Computed values

DFT (r2SCAN) run on In replacing As near the interface of HfO2 on In-terminated InAs(001), 8.2 Å into the InAs from interface 1, the upper cation-terminated (001) face of InAs against HfO2, site bonded to 4 In (remark: one site in one model; one charge is only metastable; includes a wider rearrangement of the stack; its depth differs with its charge; the same calculation in HSE06 missed its lab check) finished: defect transition level (+4/+3) above EV of InAs = -0.30 eV